Calculated properties

amorphous Hf2Si2O5N2, reaction Si-O + NH3 → Si-NH2 + H-O of one molecule with one Si-O bond, at one 1.6 Å bond picked as typical, with the attacked Si bonded to 2 O and 2 N, and the leaving O to 1 Si and 2 Hf at angles of 94° and 154° to the bond by PBE0-D3(BJ) on r²SCAN+rVV10 geometries (remark: a learned potential made the glass) → calculated Eg(Γ) before the molecule arrives 4.96 eV, calculated Γ-point band gap of the supercell in the pre-reaction complex 5.19 eV, calculated zone-centre energy gap of the cell at the product geometry 5.05 eV